crystal; space group; theory; volume [A^3/atom]
HfSb; Cmcm, orthorhombic; r2SCAN; 22.9
Rb2MgO2; Ibam, orthorhombic; HSE06; 19.1
CdSc5N5; P4/mmm; r2SCAN; 12.6
AgRhS2; R-3m; r2SCAN+rVV10; 19.1
Mg3Hg2Be5F20; Fddd, orthorhombic; r2SCAN; 10.8
ScSe3; Cmcm, orthorhombic; rev-vdW-DF2; 21.1
TiVN; I-4m2, tetragonal; r2SCAN; 11.7
YInAl2O6; Pmn21, orthorhombic; r2SCAN; 10.0
Ba5Ru2O9I2; P63mc, hexagonal; r2SCAN+rVV10; 21.6
GdTiO3; Pnma; r2SCAN; 11.7
Nb3S4; P-1, triclinic; r2SCAN+rVV10; 17.8
Bi8Se; P-3m1, trigonal; r2SCAN+rVV10; 32.8
RaNbO3; Pm-3m; r2SCAN+rVV10; 14.1
Mn4GaSe4S4; F-43m, cubic; r2SCAN+rVV10; 19.6
VMn2Ir3Au2; Pmma; r2SCAN; 14.9
NaCoAl4; Pmma, orthorhombic; r2SCAN; 17.0